DFT results

Sr2Li2HfSe5 (C2/m) by HSE06 hybrid DFT → shortest Sr nearest-neighbour distance 3.071 Å, maximum distance from Sr to its first-shell neighbors 3.347 Å
BaIr2Cu (R3m), -1.2% biaxial strain parallel to (0001) by PET-OMat-S (machine-learned potential) (remark: without LO-TO splitting) → highest-frequency Γ mode without LO–TO splitting 220 1/cm
Cu2InGaTe2Se2 (P1) by optB88-vdW (remark: doubtful: the gap is so narrow that the bands may be crossed or inverted) → calculated energy gap 0.0 eV
Rb2AsCl5 (I4mm) by PET-MAD-S 1.6 (machine-learned potential) → lowest zone-center optical phonon frequency (negative if imaginary) 46.95 1/cm
Au2CuSb2Sn (R3m) by HSE06 hybrid DFT → volume 23 A^3/atom
B2NSb (R3m) by DFT (PBEsol) → lowest zone-center optical phonon frequency (negative if imaginary) -192.8 1/cm
InB3P4 (P-4m2) by GFN1-xTB (tight binding) (remark: without LO-TO splitting) → highest-frequency Γ mode without LO–TO splitting 707 1/cm
Na2YBiTe3Se (Pm), -2% biaxial strain parallel to (010) by r2SCAN meta-GGA → lowest zone-center optical phonon frequency (negative if imaginary) 44.17 1/cm, mean clamped-ion dielectric constant 8.372, orientationally averaged refractive index in the long-wavelength limit 2.893